Q: What does r2SCAN give for RuV₁₂Ge₃ (Pmmm, no. 47)?
A: The volume is 13 Å³/atom.